- α-cristobalite SiO2(101) with 4.9 single silanols per nm², band of the bend of OH bonded to Mg and Si (one mode per cell) at the reacting site after the step O-SiMe3* + MgCp2 → O-Mg(C5H5)* + Si(C5H5)Me3 (earlier: SiMe3(NMe2) binds at O-H and loses NMe2 as HNMe2), 1.6 nm² cell: r²SCAN+rVV10 (remark: the product may have lower forms) relative contribution of the named vibration to the band 76 %